Calculated properties

GaP (F-43m) at a substitutional Cd doping level of 3.9×10²⁰ cm⁻³ (Ga-site dopant fraction x = 1.56%), periodic array of neutral dopants, at the undoped r2SCAN lattice, no spin-orbit coupling by LAK on r2SCAN geometries (remark: not checked against measurements) => Fermi level below the valence band edge (undoped host with as many holes in rigid bands) 0.132 eV, density of states at the Fermi level (undoped host with as many holes in rigid bands) 4.5e+21 per eV per cm³
CdF<sub>2</sub> (111) surface, reaction Cd* + 2 F* + 2 C2H6(g) → Cd vacancy + Cd(C2H5)2(g) + 2 HF(g) at a top Cd atom (originally bonded to 7 F), 1.50 nm² cell by ωB97M-V//r2SCAN+rVV10 (remark: r2SCAN+rVV10 missed its lab check on which materials etch) => overall reaction energy per atom removed 6.36 eV